Formula	Symmetry	System	Functional	Result
cubic indium digermanate	-	-	the study of doping limits (r²SCAN+rVV10, against HSE06's band edges)	p-type doping limit relative to the valence band maximum 1.42 eV; depth of the n-type pinning level below the bottom of the conduction band -0.93 eV
CrAl2C2	C2	-	DFT-r2SCAN	E_f 0.10 eV atom⁻¹
AlIrO4	Cmmm	-	DFT-HSE06	calculated electronic band gap 1.12 eV
TaNbC2	I41/amd	(001)-oriented surface	DFT-r2SCAN	surface energy per unit area 1.56 J/m^2